Computed values

According to HSE06+D3(BJ), an O(Hf)3 dangling-bond defect near the a-HfO2/ML-WS2 interface (1.5 Å into the a-HfO2 from interface 2) (remark: one site in one model; one charge is only metastable; this method missed its lab check) has a Fermi level at the 0/-1 charge-state crossover, relative to the monolayer WS2 VBM of -0.07 eV, a transition level below conduction band of monolayer WS2 (0/-1) of 2.14 eV, a trap energy ET − EV for the 0/-1 transition, with respect to the a-HfO2 valence band of 1.27 eV and a depth of the (0/-1) defect level below the conduction band edge of amorphous HfO2 of 4.28 eV.